Calculated properties

formula	space group	measured	functional	result
NbO(AsO₄)	Cc, #9	-	DFT (r2SCAN)	crystallographic density D_x 4.28 g cm⁻³; signed distance to the hull of all other phases (positive above) -45 meV per atom; E_coh 5.47 eV/atom
Y₂PtGe	P2₁/m, #11	-	DFT (r2SCAN)	crystallographic density D_x 8.09 g cm⁻³; signed distance to the hull of all other phases (positive above) -13 meV per atom; E_coh 5.64 eV/atom; DOS(E_F) 0.18 per eV per atom
Li2MgHfS4	I-4m2	-	r²SCAN+rVV10	crystallographic density D_x 4.14 g cm⁻³; signed distance to the hull of all other phases (positive above) 50 meV per atom; E_coh 4.70 eV/atom
3R-niobium(IV) selenide	-	NbSe2 (P63/mmc): density 6.28 g/cm³	rev-vdW-DF2	crystallographic density D_x 6.36 g cm⁻³; signed distance to the hull of all other phases (positive above) 5 meV per atom; DOS(E_F) 0.96 per eV per atom
Ca₃AgZn	P2₁/m, #11	-	DFT (r2SCAN)	crystallographic density D_x 3.36 g cm⁻³; signed distance to the hull of all other phases (positive above) 14 meV per atom; E_coh 2.35 eV/atom; DOS(E_F) 0.63 per eV per atom
Cs2Li2SiO4	P-1	-	DFT (r2SCAN)	crystallographic density D_x 4.30 g cm⁻³; signed distance to the hull of all other phases (positive above) -24 meV per atom; E_coh 4.66 eV/atom
ScNbGaC	P6̄m2, #187	-	DFT (r2SCAN)	crystallographic density D_x 5.90 g cm⁻³; signed distance to the hull of all other phases (positive above) 41 meV per atom; E_coh 5.90 eV/atom; DOS(E_F) 0.32 per eV per atom
CaSc2Te4	P2/m	-	r²SCAN+rVV10	crystallographic density D_x 4.88 g cm⁻³; signed distance to the hull of all other phases (positive above) 19 meV per atom; E_coh 4.51 eV/atom
Y₂Mn₅Co₁₂	R3̄m, #166	-	DFT (r2SCAN)	crystallographic density D_x 7.52 g cm⁻³; signed distance to the hull of all other phases (positive above) 110 meV per atom; E_coh 4.32 eV/atom; DOS(E_F) 0.42 per eV per atom
Pd2AuHg	Fm-3m	-	DFT (r2SCAN)	crystallographic density D_x 15.01 g cm⁻³; signed distance to the hull of all other phases (positive above) -15 meV per atom; E_coh 3.21 eV/atom; DOS(E_F) 0.30 per eV per atom
Fe₅Zn₄	I4/mmm, #139	-	DFT (r2SCAN)	crystallographic density D_x 7.97 g cm⁻³; signed distance to the hull of all other phases (positive above) 34 meV per atom; E_coh 3.23 eV/atom; DOS(E_F) 0.55 per eV per atom
Pt₂B	P6₃/mmc, #194	-	rev-vdW-DF2	crystallographic density D_x 17.27 g cm⁻³; signed distance to the hull of all other phases (positive above) 65 meV per atom; DOS(E_F) 0.64 per eV per atom